First-principles data

A substitutional beryllium impurity at the carbon site in 3C-SiC (neutral charge state, spin moment 2 μB, defect density 1×10²⁰ cm⁻³) was studied in r²SCAN + T-matrix and Boltzmann transport (remark: this method missed its lab check; leaves out scattering by the defect's spin or reorientation; may not be converged in the phonon mesh), where its lattice thermal conductivity reduction at 300 K equals 65 % and its excess thermal resistivity at 300 K equals 3.7 m K/kW.